{"compound": "Ruddlesden-Popper Ba₂ZrO₄", "space_group": "I4/mmm", "system": "at 3 GPa", "method": "r²SCAN+D3(BJ)", "theoretical E_gap [eV]": 3.64}
{"compound": "spinel ZnGa2O4", "space_group": "Fd-3m", "method": "PBEsol", "theoretical E_gap [eV]": 2.50}
{"compound": "LuRu₃B", "space_group": "Pm3̄m", "method": "HISS+SOC", "theoretical E_gap [eV]": 0.00}
{"compound": "MnTlSn", "space_group": "I4mm", "method": "PBEsol", "theoretical E_gap [eV]": 0.00}